compound	system	theory	remark	result
reaction of the F⁻ anion with SiH2(GeH3)–OH (model compound for SiGe) that cleaves the Si–O linkage in water	3 further explicit waters, etchant at 1 mol/L, associative path	PBE0-D3(BJ)/SMD//B3LYP-D4	this method missed its lab check	ΔG(separated reactants → reactant complex) at 25 °C 18.6 kJ/mol; Gibbs free energy change for forming the intermediate adduct from the separated reactants at 25 °C 36.2 kJ/mol
amorphous In-Zn mixed oxide with a molar In-to-Zn ratio of 1:5	O atom (bonded to 4 Zn; 3.06 Å from the defect) at an O vacancy (charge +2; the missing O was bonded to 4 Zn; nearest metals Zn at 2.0 Å, Zn at 2.1 Å, Zn at 2.3 Å, Zn at 2.5 Å and Zn at 3.3 Å)	HSE06 on r²SCAN geometries	such values missed their lab check; a learned potential made the glass; includes a lasting rearrangement of the glass	¹⁷O quadrupolar coupling constant C_Q 1.72 MHz